Computed values

cerium neptunium zirconium nitride (Ce2NpZrN6) (space group #14) by r²SCAN -> per-atom electron population of the occupied Ce(5d) states 1.7, centre of gravity of the occupied Ce 5d states with respect to the top of the valence band -2.75 eV, per-atom electron population of the occupied Ce(4f) states 0.9, centre of gravity of the occupied Ce 4f states with respect to the top of the valence band -1.28 eV, per-atom electron population of the occupied Np(6d) states 1.8, centre of gravity of the occupied Np 6d states with respect to the top of the valence band -3.14 eV